MIM capacitor stack with an amorphous HfO₂ dielectric, TiN(001) electrodes and 5.2 added O atoms per nm², interface 1
functional: r2SCAN
remark: one small model of the interface
areal density of electrode–oxide N-Hf bonds: 1.7 per nm²
mean N-Hf bond length across the electrode/oxide interface: 2.78 Å
areal density of electrode–oxide Ti-O bonds: 11.2 per nm²
mean Ti-O bond length across the electrode/oxide interface: 1.83 Å